Calculations on interstitial O near the interface of SiO₂ on Si₀.₇₅Ge₀.₂₅(110) strained to Si (distance to interface 1 = 3.3 Å, in a-SiO₂, CN(Si) = 2 at q = 0, CN(Si) = 2 at q = -2) with HISS (remark: one site in one model; shallow levels aren't counted; its rebonding leaves an atom further out short of a bond) yield a stable charge with the Fermi level at the VBM of Si0.75Ge0.25 of 0.00 e and a stable charge with the Fermi level at the CBM of Si0.75Ge0.25 of -1 e.